First-principles data

Cd substituting for Pd in LaPd2As2 (I4/mmm) (1 in 10) was studied in LDA, where its density of states within about 0.4 eV of the Fermi level equals 0.396 states/eV per atom.